Computed values

Within HSE06 hybrid DFT, monoclinic KYP2O7 (P2_1/c, monoclinic) is found to have a calculated least direct gap of 6.99 eV and a calculated band gap with spin-orbit coupling of 6.91 eV.